Cobalt impurity atoms dissolved in orthorhombic titanium disilicide (Cmcm) (element-rich limits at μi = μi(pure element) or where a vacancy formation energy reaches zero, other compounds neglected) was studied in RPBE on r2SCAN geometries (remark: the same calculation in r2SCAN missed its lab check), where its equilibrium activation energy for diffusion by the Si vacancy mechanism, relative to its most stable site (Ti-rich limit) equals 1.31 eV and its Si-rich equilibrium activation enthalpy of diffusion via V_Si, with its most stable site as the zero of energy equals 2.13 eV.

Gallium impurity atoms dissolved in cubic nickel disilicide (Fm-3m) (element-rich limits at μi = μi(pure element) or where a vacancy formation energy reaches zero, other compounds neglected) was studied in r2SCAN meta-GGA (remark: this method missed its lab check; this route is in doubt), where its equilibrium activation energy for diffusion by the Si vacancy mechanism, relative to its most stable site (Ni-rich limit) equals 1.44 eV and its Si-rich equilibrium activation enthalpy of diffusion via V_Si, with its most stable site as the zero of energy equals 1.61 eV.

Copper impurity atoms dissolved in orthorhombic titanium monosilicide (Pnma) (element-rich limits at μi = μi(pure element) or where a vacancy formation energy reaches zero, other compounds neglected) was studied in optB86b-vdW on r2SCAN geometries (remark: the same calculation in r2SCAN missed its lab check; this route is in doubt), where its equilibrium activation energy for diffusion by the Si vacancy mechanism, relative to its most stable site (Ti-rich limit) equals 4.06 eV and its Si-rich equilibrium activation enthalpy of diffusion via V_Si, with its most stable site as the zero of energy equals 5.60 eV.

Dissolved Al in ZrSi2 (Cmcm) (rich limits set by the pure elements or spontaneous vacancies, ignoring other compounds) was studied in r2SCAN meta-GGA (remark: this method missed its lab check), where its equilibrium activation energy for diffusion by the Si vacancy mechanism, relative to its most stable site (Zr-rich limit) equals 1.43 eV and its Si-rich equilibrium activation enthalpy of diffusion via V_Si, with its most stable site as the zero of energy equals 2.22 eV.

Within RPBE on r2SCAN geometries, dissolved Sn in IrSi (Pnma) (rich limits set by the pure elements or spontaneous vacancies, ignoring other compounds) (remark: the same calculation in r2SCAN missed its lab check; this route is in doubt) is found to have an equilibrium activation energy for diffusion by the Si vacancy mechanism, relative to its most stable site (Ir-rich limit) of 2.89 eV and a Si-rich equilibrium activation enthalpy of diffusion via V_Si, with its most stable site as the zero of energy of 4.85 eV.

Within PBEsol on r2SCAN geometries, palladium impurity atoms dissolved in cubic cobalt disilicide (Fm-3m) (element-rich limits at μi = μi(pure element) or where a vacancy formation energy reaches zero, other compounds neglected) (remark: the same calculation in r2SCAN missed its lab check; this route is in doubt) is found to have an equilibrium activation energy for diffusion by the Si vacancy mechanism, relative to its most stable site (Co-rich limit) of 3.42 eV and a Si-rich equilibrium activation enthalpy of diffusion via V_Si, with its most stable site as the zero of energy of 5.96 eV.